Calculated properties

Ir2Si-terminated MnP-type IrSi(101) / 7.3 F atoms per nm² / Ir2Si-terminated MnP-type IrSi(101) junction, stack order from bottom to top, close-packed directions parallel, twin-related electrodes
functional: RPBE
remark: the same calculation in r2SCAN missed its lab check; an idealized interface; the parted faces rebuild; a lower structure may exist
work of separation along the weakest cleavage plane: 1.34 J/m²